First-principles data

Calculations on monoclinic MoNb$_{10}$ (C2/m) (6 GPa) with r²SCAN yield a lattice parameter along the a axis of 13.36 Å, a b-axis lattice constant of 4.637 Å, a c lattice constant of 7.029 Å, a density of 8.990 g/cm³, an average nearest-neighbour interatomic distance of 2.763 Å and a shortest center-to-vertex distance in the Mo coordination polyhedron of 2.742 Å.